Simulation summary

At the r2SCAN meta-GGA level, GaSc5N6 in P-6m2 shows a conduction-band effective mass of 0.56 m_0.